Simulation summary

According to HSE06 on r²SCAN geometries, a Ga atom (bonded to 4 O at 1.78 to 1.90 Å) in amorphous InGaZnO4 (defect-free, quenched sample 3) (remark: such values missed their lab check; a learned potential made the glass) has a quadrupole interaction constant C_Q of the ⁷¹Ga nucleus of 17.6 MHz.